compound	case	theory	remark	result
Si	Zn_Si center, charge state 0, 2 unpaired spins	r2SCAN meta-GGA	rough, as its electronic state depends on the k-points; sensitive to a small gap between the defect's levels	on-site force constant of Zn along the softest direction 5.6 eV/Å²; middle eigenvalue of the on-site force-constant matrix of Zn 5.6 eV/Å²; on-site force constant of Zn along the stiffest direction 9.8 eV/Å²
amorphous In-Ga-Zn oxide (In:Ga:Zn = 2:1:1)	Zn atom (bonded to 4 O; 3.64 Å from the defect) at an O vacancy holding one H (charge +1; as H on metal; the missing O was bonded to 4 In; nearest metals In at 2.0 Å, In at 2.3 Å, In at 2.5 Å, In at 2.7 Å and In at 3.6 Å)	r2SCAN meta-GGA	not checked against measurements; a learned potential made the glass; without the cell's charged background, about 0.2 eV higher per unit of positive charge; with the core hole its sign may differ	initial-state ΔBE(Zn 1s) vs. the Zn mean in the defect-free film 0.30 eV; initial-state Zn 1s core-level binding energy shift relative to the same atom in the defect-free structure 0.22 eV
atomic N adsorbed on aminated monoclinic HfO2(001), with 3.8 bridging NH2 and 3.8 bridging OH per nm²	coverage 0.95 per nm²	r2SCAN+rVV10	the surface is metastable, as it has a lower form; at best metastable, as a reacted form is lower in r2SCAN+rVV10; a bond of the surface opens	q_ads (Bader, net) -0.59 e; adsorption-induced change in vacuum level, ΔE_vac 0.10 eV; adsorbate spin magnetic moment from Hirshfeld partitioning (absolute value) 0.53 Bohr magnetons
gas-phase dissociative ionization e⁻ + Co(CO)2(NO)(NCMe) → Co(CO)(NO)(NCMe) + CO⁺ + 2 e⁻	NCMe: acetonitrile	r2SCAN-D4//ωB97X-D3(BJ)	not checked against measurements	minimum energy thermochemically required for the reaction at 0 K 15.49 eV
gas-phase reaction MnF2 → MnF + F	-	a collision-limit estimate on r2SCAN-D4//PBE0-D3(BJ)	not checked against measurements	upper limit of log10 k∞ (k∞ in s⁻¹) at 200 °C -42.6; upper limit of log10 k∞ (k∞ in s⁻¹) at 300 °C -32.3; upper limit of log10 k∞ (k∞ in s⁻¹) at 400 °C -25.0
the gas-phase reaction BMe2Et → BMe2 + Et	-	a collision-limit estimate on ωB97M-V//PBE0-D3(BJ)	not checked against measurements	upper limit of log10 k∞ (k∞ in s⁻¹) at 200 °C -26.7; upper limit of log10 k∞ (k∞ in s⁻¹) at 300 °C -18.5; upper limit of log10 k∞ (k∞ in s⁻¹) at 400 °C -12.8
amorphous Al2O3 with 7.2 F per nm²	reaction Al* + NH3(g) → Al(NH3)* at a top Al atom (originally bonded to 2 O and 2 F), 1.11 nm² cell	ωB97M-V//r2SCAN+rVV10	not checked against measurements; a state may be metastable; one patch of a glass that a learned potential made; the surface is metastable, as it has a lower form	ligand-uptake reaction energy -1.21 eV
amorphous indium gallium zinc oxide with an atomic ratio of In:Ga:Zn = 2:3:1	O atom (bonded to 2 Ga and 2 Zn; 2.73 Å from the defect) at interstitial H (charge -1; as H on metal; nearest metals Zn at 1.6 Å, Ga at 2.6 Å, Ga at 2.7 Å, Ga at 3.1 Å and Ga at 3.1 Å)	LAK on r2SCAN geometries	such values missed their lab check; a learned potential made the glass; usually not the lowest form at this charge	electric quadrupole coupling constant C_Q of the O-17 nucleus -3.02 MHz